At the r²SCAN+SOC level, intermetallic LaRh2Li4 (I4/mmm) shows an energy of formation of -0.07 eV/atom. At the r²SCAN level, NbHfSi2CGe3 (Cm) shows a lowest optical phonon at the zone centre (negative if imaginary) of 59.70 cm⁻¹. According to GGA-PBEsol, zinc(II) oxide (P63mc) (remark: without LO-TO splitting) has a top optical phonon of 541 cm-1. According to PBEsol+D3, AgRbH2Cl4 (I222) has an energy of formation of -0.98 eV/atom. At the DD-RSH-CAM level, ordered Cs0.5Rb0.5MgSb (P4mm) shows a calculated smallest direct gap of 1.650 eV. At the RS-DDH level, Zn3In2O6 (R3m) shows a calculated smallest direct gap of 2.697 eV. As measured, Zn3In2O6 (lamellar, wurtzite-type ZnO slabs interspersed with InO3 lamella, R-3m) has a band gap of 2.6 eV. At the r²SCAN+SOC level, Al3AsSb2 (P63mc) (remark: doubtful: it includes the strain energy of another functional's geometry) shows an energy of formation of -0.34 eV/atom. At the WC level, Ca6Al2C (calcium aluminum carbide) (C2/m) shows a density of states within about 0.2 eV of the Fermi level of 1.170 states/eV per atom. At the LDA+U+SOC level, Sc2TiInO (scandium titanium indium oxide) (P4/mmm) (same cell size and shape as Sc2TiAlO) shows a net moment of 0.18 μB/atom. According to HISS, MgMoAu2 (P4/mmm) has a density of states within about 0.2 eV of the Fermi level of 0.391 states/eV per atom and a mean Fermi velocity of 6.805 10⁵ m/s. At the DFT-LDA level, SnBi4S7 (P-3m1) shows a lowest optical phonon at the zone centre (negative if imaginary) of 20.83 cm⁻¹. According to revM11, MgZrN2 (magnesium zirconium nitride) (I41/amd) (biaxially strained by -3% in the (001) plane, cell otherwise fixed) has a calculated band gap of 6.72 eV. At the r²SCAN+D3(BJ)-ATM level, InAlBaSe2Te2 (Ama2) shows a mean electron mass of 0.43 m_e. According to r²SCAN, GaCu2BTe4 (I-4) (uniaxial strain ∥ [100]: +1%) has a lowest optical phonon at the zone centre (negative if imaginary) of 62.68 cm⁻¹. According to MACE-MPA-0 (machine-learned potential), intermetallic Sr2Sc (I4/mmm) has a bulk modulus of 21 GPa. At the HSEsol level, RbInO2 (rubidium indium oxide) (R3m) shows a mean electron mass of 0.29 m_e.